Q: What does optB88-vdW on rev-vdW-DF2 geometries give for an ordered monolayer of the phosphonic acid C11H26NO3P (R-PO(OH)2 → RPO3H* + H*, R = 11-aminoundecyl, H* on a surface anion) on bare m-ZrO2(-111) surface (4.51 molecules per nm², 2 per cell) (remark: this kind of calculation missed its lab check; such changes were mostly too negative; a proton has passed between the heads, so the equation gives their average form)?
A: The work function change upon coating (vacuum level shift, no band bending) is -1.20 eV.

Q: What does r2SCAN+rVV10 on rev-vdW-DF2 geometries give for an ordered monolayer of the phosphonic acid C12H27O3P (R-PO(OH)2 → RPO3* + H2, R = dodecyl) on pristine (111) facet of Ir (3.93 molecules per nm², 1 per cell) (remark: this kind of calculation missed its lab check; such changes were mostly too negative)?
A: The work function shift ΔΦ on coating is -1.61 eV.

Q: What does r2SCAN+rVV10 on rev-vdW-DF2 geometries give for an ordered monolayer of the sulfonic acid C18H38O3S (R-SO3H → RSO3* + ½ H2, R = octadecyl) on bare Pt(111) (4.28 molecules per nm², 2 per cell) (remark: this kind of calculation missed its lab check; such changes were mostly too negative; includes a rearrangement of the surface)?
A: The work function shift ΔΦ on coating is -1.42 eV.

Task: estimate the BEEF-vdW on rev-vdW-DF2 geometries result for an ordered monolayer of the carboxylic acid C13H26O2 (R-COOH → RCOO* + H*, R = dodecyl, H* on a surface anion) on bare tetragonal SrTiO3(001), TiO2-ended (3.3 molecules per nm², 1 per cell) (remark: this kind of calculation missed its lab check; such changes were mostly too negative).
Answer: work function change upon coating (vacuum level shift, no band bending) -0.89 eV

Q: What does BEEF-vdW on rev-vdW-DF2 geometries give for an ordered monolayer of the alcohol C4H10O (R-OH → RO* + ½ H2, R = butyl) on bare Al(111) (3.63 molecules per nm², 1 per cell) (remark: this kind of calculation missed its lab check; such changes were mostly too negative; a thicker slab binds a little more weakly)?
A: The work function shift ΔΦ on coating is -1.38 eV.

Q: What does BEEF-vdW on rev-vdW-DF2 geometries give for an ordered monolayer of the phosphonic acid C2H7O3P (R-PO(OH)2 → RPO3H* + ½ H2, R = ethyl) on bare Rh(111) (4.02 molecules per nm², 1 per cell) (remark: this kind of calculation missed its lab check; such changes were mostly too negative)?
A: The work function shift ΔΦ on coating is -1.41 eV.

Q: What does optB88-vdW on rev-vdW-DF2 geometries give for an ordered monolayer of the phosphonic acid C7H9O3P (R-PO(OH)2 → RPO3H* + H*, R = benzyl, H* on a surface anion) on bare anatase TiO2(101) (3.45 molecules per nm², 2 per cell) (remark: this kind of calculation missed its lab check; such changes were mostly too negative)?
A: The work function change upon coating (vacuum level shift, no band bending) is -1.09 eV.

Q: What does rev-vdW-DF2 give for an ordered monolayer of the amine C10H6F17N (R-NH2 → RNH2*, R = 1H,1H,2H,2H-perfluorodecyl) on clean rutile GeO2(110) (3.74 molecules per nm², 2 per cell) (remark: this kind of calculation missed its lab check; sensitive to the slab's thickness; such changes were mostly too negative)?
A: The work function change upon coating (vacuum level shift, no band bending) is -1.88 eV.